Calculated properties

At the PBE0-D3(BJ) level, the gas-phase reaction ScCl3(NCMe) → ScCl3 + MeCN (NCMe: acetonitrile) (remark: not checked against measurements) shows a bond dissociation enthalpy at 298 K of 130.8 kJ/mol and a ΔS_rxn at 298 K and 1 bar of 135 J/(mol K). According to rev-vdW-DF2, the surface reaction CHCHO_ads → HCO_ads + CH_ads over Mo(111) has a stretched C–C distance of the dissociating bond in the transition state of 2.07 Å, a ν‡ (magnitude of the imaginary frequency, fixed slab) of 220 cm⁻¹, a net Bader charge of the adsorbate at the transition state of -1.74 e and a ZPE correction to the forward barrier of -0.12 eV. At the DFT-PBEsol level, pseudomorphic rhenium on the bare (0001) surface of θ-phase TaN terminated by tantalum (remark: the same calculation in r2SCAN+rVV10 missed its lab check on wetting) shows a formation energy per atom of monolayer 1 relative to the unstrained bulk metal (negative = wetting) of 0.34 eV, a differential formation energy per atom of monolayer 2 (reference: unstrained bulk metal) of -0.05 eV, a differential formation energy per atom of monolayer 3 (reference: unstrained bulk metal) of 0.33 eV, a change in surface energy on adding the first monolayer, relative to the bulk metal of 0.72 J m-2 and a binding energy per atom of the first monolayer relative to free atoms (positive = bound) of 8.45 eV. According to scalar-relativistic Hartree-Fock, an isolated system of one neutral krypton atom and one neutral lead atom (lowest electronic state found, relative to the separate atoms) (remark: not checked against measurements; lacks spin-orbit coupling, which matters here) has an interatomic potential at 1.8 Å of 14.82 eV, an interatomic potential at 2 Å of 7.630 eV, an interatomic potential at 2.2 Å of 3.959 eV, an interatomic potential at 2.4 Å of 2.058 eV, an interatomic potential at 2.6 Å of 1.067 eV and an interatomic potential at 2.8 Å of 0.549 eV. At the DFT (r2SCAN) level, an O atom (bonded to 1 In and 2 Ga; 2.86 Å from the defect) at an O vacancy holding two H (charge 0; as two H on metals; the missing O was bonded to 1 In, 1 Ga and 1 Zn; nearest metals Zn at 2.1 Å, In at 2.1 Å, Zn at 2.7 Å, Ga at 3.0 Å and Ga at 3.1 Å) in amorphous InGaZnO4 (cooled at 3 K/ps) (remark: not checked against measurements; a learned potential made the glass; with the core hole its sign may differ) shows an initial-state O 1s core-level binding energy shift relative to the O average in the defect-free film of 0.41 eV and an initial-state contribution to the O 1s binding energy shift, referenced to the same atom with no defect present of 0.15 eV. According to r2SCAN on r2SCAN+rVV10 geometries, Pb impurity replacing Hf at the 180° DW on (010) in the polar o-phase (Pca2_1) of Hf0.5Zr0.5O2 (with the tetragonal pattern reversed and the polar layers in register, which is locally Pbca, cations ordered in planes that alternate along c, charge 0, defect at (0, 0, 0) of the non-polar parent's cell, one defect per 53 Å² of wall) (remark: not checked against measurements) has a binding energy of the defect to the domain wall, positive for attraction of 0.016 eV and an energy difference between the two domains (absolute value) of 0.001 eV. At the transition-state theory with Eckart tunneling on ωB97M-V//ωB97X-D3(BJ) level, the gas-phase silylation Nb((CH3)3CN)(N(CH3)2)3 + SiH4 → Nb((CH3)3CN)(N(CH3)2)2(SiH3) + HN(CH3)2 (remark: not checked against measurements) shows a log₁₀[k∞(100 °C)/(cm³ molec⁻¹ s⁻¹)] of -29.1, a log₁₀[k∞(200 °C)/(cm³ molec⁻¹ s⁻¹)] of -25.5, a log₁₀[k∞(300 °C)/(cm³ molec⁻¹ s⁻¹)] of -23.2 and a log₁₀[k∞(400 °C)/(cm³ molec⁻¹ s⁻¹)] of -21.5. At the r2SCAN-D4//ωB97X-D3(BJ) level, the gas-phase ion-pair formation e⁻ + Si(OMe)3(OtBu) → Si(OMe)3⁺ + OtBu⁻ + e⁻ (remark: not checked against measurements) shows a thermochemical onset at 0 K of 9.58 eV. According to DFT (r2SCAN), Cl on O's site in amorphous In-Ga-Zn oxide (In:Ga:Zn = 1:1:4) (charge -1, as a chloride ion, with two electrons trapped near it, with Cl bonded to Zn at 2.44 Å, In at 2.69 Å, Zn at 2.78 Å) (remark: a learned potential made the glass) has a largest harmonic vibrational wavenumber with only the defect atoms free to move of 213 cm⁻¹ and a Bader charge of that Cl of -0.68 e. According to hybrid DFT (HSE06), a Zn atom (bonded to 4 O at 1.97 to 2.05 Å; 6.0 Å into the amorphous InGaZnO4 from the interface) in a stack of amorphous InGaZnO4 capped with amorphous SiO2 (remark: one small model of the interface) has a q_IAO(Zn) in the ground state of 1.50 e. At the HSE06 (partly with r2SCAN force constants) + T-matrix and Boltzmann transport level, W incorporated on the B sublattice in c-BN (charge +1, 2 unpaired electrons, no free-carrier scattering, 1e20 defects/cm³) (remark: the same calculation in r2SCAN missed its lab check on dopants that give free carriers; leaves out scattering by the defect's spin or reorientation; from a small supercell, whose images affect the defect strongly) shows an avg. phonon-defect scattering rate (ΔM only, f = 3 THz) of 8.7 ns⁻¹, an avg. phonon-defect scattering rate (ΔM only, f = 4 THz) of 71 ns⁻¹, an avg. phonon-defect scattering rate (ΔM only, f = 6 THz) of 660 ns⁻¹, an avg. phonon-defect scattering rate (ΔM only, f = 8 THz) of 120 ns⁻¹, an avg. phonon-defect scattering rate (ΔM only, f = 12 THz) of 57 ns⁻¹ and an avg. phonon-defect scattering rate (ΔM only, f = 16 THz) of 55 ns⁻¹. According to r2SCAN+rVV10, the reaction P-O + NH3 → P-NH2 + H-O of one molecule with one P-O bond in Si28B6P4O75 glass (a borophosphosilicate with Si, B and P in the atomic proportions 14:3:2) (at one 1.56 Å bond picked as typical, with the attacked P bonded to 4 O, and the leaving O to 1 P and 1 Si at an angle of 151° to the bond) (remark: this method missed its lab check on reaction energies; the glass is a bond-switching model) has a reaction energy relative to the gas-phase molecule and the pristine glass (negative = exothermic) of -0.10 eV. At the ωB97M-V/C-PCM//B3LYP-D4 level, the H2O2 + GeH2(SiH3)2 reaction yielding GeH2(OOH)(SiH3) + SiH4 in water (undissociated molecules at 1 mol/L in pure water, no explicit solvent) (remark: checked against only a few measurements) shows a ΔG of reaction (25 °C) of 2.1 kJ/mol. According to r2SCAN+rVV10, a free-standing ZrO2 slab (parent phase: monoclinic P21/c, orientation: (-111), cation layers: 6) (bare, doped with 1 Ti for Zr per 44 Å² cell, dopants in the middle layers) (remark: not checked against measurements) has an average effective coordination number of Ti of 5.4, an average bond length d_avg at the Ti site of 1.995 Å, a mean Ti Bader charge of 2.33 e and a mean per-bond change in bond vector at large distances from the dopants of 0.01 Å. According to r2SCAN+rVV10, a slab model of the orthorhombic Pca21 Hf0.5Zr0.5O2 (101) surface (free-standing, 8 cation layers) (polar axis c, Hf and Zr in alternate planes, with 1 × (O replaced by N on the positive face and H⁺ added on the negative face) per 37 Å² cell) (remark: not checked against measurements) has a surface stress fxx (x along the 5.04 Å cell edge, tensile > 0) of -0.21 N/m, a surface stress perpendicular to the 5.04 Å cell edge (tensile positive) of 3.79 N/m and a magnitude of the shear component of the surface stress along the 5.04 Å axis of 0.51 N/m. According to binary-encounter-Bethe (BEB) theory on Hartree-Fock orbitals with an ωB97M-V threshold, gaseous CaCl (name: calcium monochloride) (remark: not checked against measurements) has a σ_ion (total, electron impact, 50 eV) of 8.32 Å², a σ_ion (total, electron impact, 70 eV) of 7.88 Å², a σ_ion (total, electron impact, 100 eV) of 7.01 Å², a σ_ion (total, electron impact, 200 eV) of 4.94 Å², a σ_ion (total, electron impact, 500 eV) of 2.66 Å² and a σ_ion (total, electron impact, 1000 eV) of 1.56 Å². At the transition-state theory on ωB97M-V//r2SCAN+rVV10 level, the reaction O-H* + Ru(EtCp)(dmpd) → O-Ru(EtCp)* + Hdmpd (Ru(EtCp)(dmpd) = (2,4-dimethylpentadienyl)(ethylcyclopentadienyl)ruthenium) at a full inhibitor layer of acetic acid (bound by AcOH + OH* → C2H3O2* + H2O; 3.4 per nm²), less one molecule per cell, on amorphous SiO2 surface with an OH density of 4.1 nm⁻² (1.45 nm² cell, gas at 10 Pa) (remark: not checked against measurements; one patch of a glass that a learned potential made; the slab has a lower form; with estimated vibrations) shows a log10(r_net / s⁻¹) per site at 150 °C, competing reactions neglected of -10.2, a log10(r_net / s⁻¹) per site at 250 °C, competing reactions neglected of -8.5 and a log10(r_net / s⁻¹) per site at 350 °C, competing reactions neglected of -7.4. According to ωB97M-V//ωB97X-D3(BJ), an intermediate in the gas-phase ligand-exchange reaction NbCl5 + AlI3 → NbCl4I + AlClI2 (singlet, with both the old and the new bonds) (remark: not checked against measurements) has a 298 K enthalpy referenced to the isolated reactants of -86.7 kJ/mol. At the ωB97M-V/SMD//B3LYP-D4 level, the aqueous cleavage of the Si-C bond of Si(OSiH3)3-CH3 (a cluster model of a low-k organosilicate) by water (helped by NH3) (3 further explicit waters, etchant at 1 mol/L, associative path) (remark: this method missed its lab check) shows a Gibbs free energy of association of the separated reactants into the reactant complex at 25 °C of 34.3 kJ/mol, a relative Gibbs energy of TS1 (Si-O bond forming and H transfer, 25 °C, separated reactants taken as zero) of 69.9 kJ/mol, a ΔG(INT) vs. separated reactants (adduct, 25 °C) of 58.8 kJ/mol, a ΔG(isolated reactants → transition state 2) for Si–C cleavage accompanied by H transfer at 25 °C of 169.9 kJ/mol and a ΔGPC relative to isolated reactants (T = 25 °C) of -70.2 kJ/mol. At the transition-state theory on rev-vdW-DF2//r2SCAN+rVV10 level, the reaction SiH4(g) → SiH3* + H* (dissociative adsorption) at the two atoms of one dimer (bare Si and bare Si) on clean Si(001)-(2×1) with one subsurface Ga atom just below the reaction site (2.36 nm² cell) (remark: r2SCAN+rVV10 missed its lab check on barriers) shows a log k (base 10, s⁻¹) referenced to the adsorbed state, T = 800 °C of 10.2. At the scalar-relativistic ωB97M-V level, an isolated pair of neutral Co and Ta atoms (lowest electronic state found, relative to the separate atoms) (remark: not checked against measurements; lacks spin-orbit coupling, which matters here) shows an interatomic potential at 1 Å of 125.9 eV, an interatomic potential at 1.1 Å of 73.58 eV, an interatomic potential at 1.2 Å of 42.43 eV, an interatomic potential at 1.3 Å of 23.71 eV, an interatomic potential at 1.4 Å of 12.73 eV and an interatomic potential at 1.5 Å of 6.423 eV. At the RPBE on r2SCAN+rVV10 geometries level, single Cr atom on freestanding 1H-WSe2 monolayer with two adjacent Se column vacancies (four Se atoms missing) (remark: the same calculation in r2SCAN+rVV10 missed its lab check) shows a binding energy at the most stable site, relative to the free atom (positive = bound) of 2.22 eV, an energy of the transition state for crossing the sheet, with the free atom as zero of -1.18 eV, an energy change from an adatom on the pristine sheet to the most stable site of -1.82 eV and a transition-state energy for passing through the sheet, relative to an adatom on the pristine sheet of -0.78 eV. At the scalar-relativistic Hartree-Fock level, an isolated system of one neutral beryllium atom and one neutral osmium atom (lowest electronic state found, relative to the separate atoms) (remark: not checked against measurements) shows an interatomic potential at 0.45 Å of 665.7 eV, an interatomic potential at 0.5 Å of 486.0 eV and an interatomic potential at 0.6 Å of 274.1 eV. At the optB88-vdW//rev-vdW-DF2 level, the fragmentation of adsorbed SiHN(CH3)2 into N(CH3)2 and SiH adspecies on Si-terminated CoSi2(111) (remark: not checked against measurements) shows a surface reaction energy ΔE, each adsorbate in its own cell of 0.15 eV.